DFT results

crystal  system  theory  remark  result
the gas-phase reaction TiCl(OiPr)3 → Ti(OiPr)3 + Cl  -  ωB97M-V//PBE0-D3(BJ)  -  BDE at 298 K 415.3 kJ/mol; reaction Gibbs energy, ΔrG, at T = 298 K and p = 1 bar 368 kJ/mol; reaction Gibbs energy, ΔrG, at T = 500 K and p = 1 bar 335 kJ/mol; reaction Gibbs energy, ΔrG, at T = 700 K and p = 1 bar 302 kJ/mol
tetragonal (P42/nmc) Hf0.5Zr0.5O2 with Ca on 3.12% of the cation sites and compensating vacancies on 1.56% of the O sites  clamped to the polar phase's (111) plane at 0% biaxial strain, in its own lowest orientation, one quasi-random Zr16Hf15CaO63 cell  r2SCAN  the same calculation in r2SCAN+rVV10 missed its lab check; functionals disagree widely  mean static dielectric constant at fixed strain 71.7; clamped out-of-plane static dielectric constant, with the fourfold axis tilted about 55° from the normal 95.1; lowest principal static κ at fixed strain 19.6; intermediate principal static dielectric constant at constant strain 68.7; largest principal static relative permittivity ε^S 126.9